{"formula": "orthorhombic ZrSi2 (001) deposited on trigonal SrMg2Sb2 (10-11)", "xc": "r2SCAN+rVV10", "remark": "this method failed a lab check: work of separation", "work of separation W_sep [J m⁻²]": 0.90}